freestanding ZrO2 membrane with (101) faces and 10 cation layers, derived from the tetragonal P42/nmc polymorph, indexed with a = 3.6 Å, b = 3.6 Å, c = 5.2 Å, no adsorbates by r2SCAN+rVV10 (remark: this method missed its lab check) => cation interlayer relaxation Δd_1,2 vs. bulk (counted from the surface inward, top and bottom averaged) -1.7 %, cation interlayer relaxation Δd_2,3 vs. bulk (counted from the surface inward, top and bottom averaged) -0.2 %, cation interlayer relaxation Δd_3,4 vs. bulk (counted from the surface inward, top and bottom averaged) 0.0 %, cation interlayer relaxation Δd_4,5 vs. bulk (counted from the surface inward, top and bottom averaged) 0.1 %, cation interlayer relaxation Δd_5,6 vs. bulk (counted from the surface inward, top and bottom averaged) 0.2 %
freestanding HfO2 membrane with (110) faces and 6 cation layers, derived from the tetragonal P42/nmc polymorph, hkl in the 3.6 × 3.6 × 5.2 Å cell setting, 1 HCl/26 Å² adsorbed on each face by r2SCAN+rVV10 (remark: not checked against measurements; the film left that phase as it relaxed, and what it became depends on the search) => cation interlayer relaxation Δd_1,2 vs. bulk (counted from the surface inward, top and bottom averaged) 3.2 %, cation interlayer relaxation Δd_2,3 vs. bulk (counted from the surface inward, top and bottom averaged) 4.1 %, cation interlayer relaxation Δd_3,4 vs. bulk (counted from the surface inward, top and bottom averaged) 3.9 %